{"compound": "bare W(110) surface", "system": "bis(ethylbenzene)molybdenum adsorbed on a full inhibitor layer of aniline (bound by aniline → C6H6N* + ½ H2; 2.7 per nm²), 1.48 nm² supercell", "method": "transition-state theory on r2SCAN+rVV10", "remark": "not checked against measurements; a structure isn't fully relaxed; with estimated vibrations", "Arrhenius E_des for intact molecular desorption at 250 °C [eV]": 0.87, "log10 of the prefactor of molecular desorption in s⁻¹ at 250 °C": 18.4, "log10 of the rate constant for non-dissociative desorption in s⁻¹ at 150 °C": 8.0, "log10 of the rate constant for non-dissociative desorption in s⁻¹ at 250 °C": 10.0, "log10 of the rate constant for non-dissociative desorption in s⁻¹ at 350 °C": 11.4}